{"compound": "Cu5Sc2Zn12", "space_group": "R-3m, #166", "method": "r2SCAN", "avg. Bader vol. (Sc) [Å^3]": 12.5, "avg. Bader vol. (Cu) [Å^3]": 13.4, "avg. Bader vol. (Zn) [Å^3]": 14.8}
{"compound": "Bi2O10Se3", "space_group": "C2/c, #15", "method": "GW (G0W0 from r2SCAN)", "calculated direct gap E_g^dir [eV]": 5.87, "VBM quasiparticle weight Z": 0.77, "quasiparticle renormalization factor Z at the CBM": 0.81, "calculated E_g^SOC [eV]": 5.31, "calculated min. direct gap (incl. SOC) [eV]": 5.37}
{"compound": "Y2Sc3Sn2", "space_group": "C2/m", "method": "r2SCAN", "d_NN(Sc–Sn) [Å]": 2.93, "d_NN(Y–Sn) [Å]": 3.15}
{"compound": "CsTlGeTe3", "space_group": "P-1", "method": "r2SCAN+rVV10", "Cs 5p electron count per atom (filled states)": 6.0, "Cs 5p-band center vs. VBM (occupied states) [eV]": -8.35, "Tl 6s electron count per atom (filled states)": 1.9, "Tl 6s-band center vs. VBM (occupied states) [eV]": -4.58, "Tl 6p electron count per atom (filled states)": 1.2, "Ge 4s electron count per atom (filled states)": 1.4}
{"compound": "Au2Ba6CuPt", "space_group": "R3, #146", "method": "r2SCAN", "shear modulus [GPa]": 9.1, "modulus of elasticity [GPa]": 23.8, "Poisson coefficient": 0.31, "ρ [g cm⁻³]": 5.76, "bulk modulus (K) [GPa]": 21.0, "elastic anisotropy index Aᵁ": 0.21}
{"compound": "Mg5RuZn6", "space_group": "Cmmm, #65", "method": "r2SCAN", "ΔH_f [eV per atom]": -0.1}
{"compound": "AgCeCl8Na2", "space_group": "P-1, #2", "method": "r2SCAN+rVV10", "density of states effective mass for electrons [m_0]": 14, "electron effective density of states (Nc) at 300 K [cm^-3]": 1.3e+21, "CB1–CB2 separation within the CBM spin channel [eV]": 0.15, "m_h* [m_0]": 14, "valence-band density-of-states effective mass [m_0]": 9.8, "effective density of states in the valence band at 300 K [cm^-3]": 7.7e+20}
{"compound": "rubidium hexafluorophosphate", "space_group": "R-3m, #166", "method": "r2SCAN", "ΔH_f [eV per atom]": -3.0}
{"compound": "Mn5PdPt4", "space_group": "Pmmm, #47", "method": "r2SCAN", "largest on-site spin moment (sphere-integrated) [μB]": 4.07}
{"compound": "BH12LiN4", "space_group": "Pca2_1, #29", "method": "r2SCAN+rVV10", "density of states effective mass for electrons [m_0]": 3.5, "electron effective density of states (Nc) at 300 K [cm^-3]": 1.7e+20, "ΔE to next CB [eV]": 0.00, "m_h* [m_0]": 7.4, "valence-band density-of-states effective mass [m_0]": 5.9, "effective density of states in the valence band at 300 K [cm^-3]": 3.6e+20}
{"compound": "CaO6Ru2Sr", "space_group": "Pmc2_1, #26", "method": "r2SCAN", "ΔH_f [eV per atom]": -2.1}
{"compound": "BiCaO6Ta", "space_group": "P-31c, #163", "method": "r2SCAN shifted to the HSE06 gap", "lowest photon energy with direct absorption coefficient α_dir ≥ 1 μm⁻¹ [eV]": 3.44, "calculated excess of the optical onset over the energy gap [eV]": 0.27, "lowest photon energy with direct absorption coefficient α_dir ≥ 10 μm⁻¹ [eV]": 3.85, "coefficient of direct absorption for 589 nm light [per μm]": 0.00, "ideal solar conversion efficiency of a 0.5 micron thick PV cell without phonon-assisted absorption [%]": 1.5}